DFT results

crystal  system  method  remark  net number of Mo atoms deposited per unit area per cycle at 300 °C [atoms/nm²]
thermal ALD of Mo on Mo(110) from MoOF4, then H2  doses: 10 Pa for 2 s then 100 Pa for 10 s, with 5 s purges  a mean-field microkinetic model on RPBE//rev-vdW-DF2 (worse than guessing on published processes)  this model missed its lab check; saturation is unsure, as dense layers rebuild the surface; self-limited growth  0.79